Simulation summary

## Fe2Si (Cmcm)
DFT-HSE06 results
calculated band gap: 0.00 eV

## CsUNpO6 (Imma)
r2SCAN+U results
occupation n_5p per Cs atom: 6.0
band center ε_5p − E_VBM of occupied Cs states: -7.67 eV
occupation n_6d per U atom: 1.7
band center ε_6d − E_VBM of occupied U states: -3.99 eV
occupation n_5f per U atom: 2.4
band center ε_5f − E_VBM of occupied U states: -2.71 eV

## La2Pd4InSn3 (P-4m2)
DFT-r2SCAN results
ε_2^inter(0.5 eV): 61
ε_2^inter(0.75 eV): 32
ε_2^inter(1 eV): 20
ε_2^inter(1.25 eV): 18
ε_2^inter(1.5 eV): 14
ε_2^inter(2 eV): 13

## YAsS3 (Ama2)
r2SCAN+rVV10 results
shortest As–S bond length: 2.26 Å
shortest Y–S bond length: 2.73 Å

## MgP2 (Pna2_1)
DFT-r2SCAN results
B/G: 2.37
compressional wave velocity: 6.66 km s⁻¹
transverse wave speed c_T: 3.46 km s⁻¹
mean acoustic wave velocity: 3.88 km s⁻¹
Θ_D: 405 K
minimum lattice contribution to the thermal conductivity: 0.93 W/(m K)

## Cr3P2 (Pnma)
DFT-r2SCAN results
mean atoms-in-molecules (AIM) charge on Cr: 0.88 e
mean atoms-in-molecules (AIM) charge on P: -1.31 e

## MnSn2F6 (C2/c)
r2SCAN+U results
m_h* along b: 0.94 m₀
hole effective mass at 2° from the c axis: 2.1 m₀
hole effective mass at 2° from the normal to the bc plane: 9.4 m₀

## Y2NiIr2 (Immm)
DFT-r2SCAN results
real relative permittivity (n² − k²) at 633 nm: -1.3
imaginary permittivity ε″ at 633 nm: 20

## ZrNi4Zn (F-43m)
DFT-r2SCAN results
bare Drude plasma energy: 2.97 eV
ħω of the lowest plasmon: 14.85 eV
quasi-static Q_LSPR (−ε_1/ε_2) at 633 nm: 0.43
solar energy absorption of an opaque layer: 37 %
luminous transmittance T_lum for a 10 nm thin film: 29 %
mean interband ε″ (800–2500 nm): 62

## Hf2Pt9Sn (P4/mmm)
DFT-r2SCAN results
real relative permittivity (n² − k²) at 633 nm: 17
imaginary permittivity ε″ at 633 nm: 30

## Rb3Ta2AsS11 (Cc)
r2SCAN+rVV10 results
formation energy per atom: -1.00 eV/atom

## Au8In2Al (C2/m)
DFT-r2SCAN results
shortest Au–Al bond length: 2.56 Å
shortest Au–In bond length: 2.78 Å

## TmPdGa (Pnma)
DFT-r2SCAN results
elastic modulus c11: 135 GPa
elastic modulus c12: 74.0 GPa
elastic modulus c13: 89.6 GPa
elastic modulus c22: 185 GPa
elastic modulus c23: 98.0 GPa
elastic modulus c33: 166 GPa

## LiMn3S6 (C2/m)
DFT-r2SCAN results
DOS at the Fermi level: 0.037 per eV per atom

## MgNi3 (R-3m)
DFT-r2SCAN results
K_0: 146 GPa

## La2Au3InGe4 (P-4m2)
DFT-r2SCAN results
absolute value of the nuclear quadrupole coupling constant of indium: 209 MHz
In NQR frequency ν_NQR (highest line): 34.8 MHz